* Sc₂RuPd in No. 123: HSE06 bulk modulus B 136 GPa
* Mo₃WC₄ in No. 8: PBEsol bulk modulus B 217 GPa